First-principles data

MgBeSi₂P₄ [I4̄] was studied in DFT-r2SCAN, where its mean electron mass equals 0.39 electron masses. Within r²SCAN+rVV10, C9H12N8 [P-1] is found to have a mean electron mass of 5.70 electron masses. Within DFT-r2SCAN, Ag₄ZnF₆ [P4/mnc] is found to have a mean electron mass of 0.46 electron masses. Within r²SCAN+rVV10, Rb₃Ca₂MgCl₉ [P3̄m1] is found to have a mean electron mass of 0.42 electron masses. Within DFT-r2SCAN, Y₂SbH₃ [C2/m] is found to have a mean electron mass of 0.50 electron masses. Within r²SCAN+rVV10, CsRbTl₂Te₂ [P3̄m1] is found to have a mean electron mass of 0.41 electron masses. C16H6O10V2 [I4122] was studied in r²SCAN+rVV10, where its mean electron mass equals 1.30 electron masses. CsDySnBr₆ [P312] was studied in r²SCAN+rVV10, where its mean electron mass equals 1.50 electron masses. Within r²SCAN+rVV10, PbSnIBr₃ [Cmcm] is found to have a mean electron mass of 0.40 electron masses. La₃MnO₆ [Cmc2₁] was studied in r²SCAN+U, where its mean electron mass equals 16.00 electron masses. Within r²SCAN+rVV10, Na₂In₂SnSe₆ [C2/m] is found to have a mean electron mass of 0.45 electron masses. Within r²SCAN+rVV10, UHBr₂ [P6₃/mmc] is found to have a mean electron mass of 8.50 electron masses.